Calculated properties

At the LDA level, a film, in (100) orientation, of Al2Cu intermetallic (about 13 Å thick, with Ni for the outermost Cu) (remark: doubtful) shows a DOS within ~0.2 eV of EF of 0.423 states/eV per atom. According to r2SCAN, a (100) slab of Mg2Cu2SnSb (magnesium copper tin antimonide) (Pmn21, #31) (8.7 Å film) has a DOS within ~0.2 eV of EF of 0.361 states/eV per atom.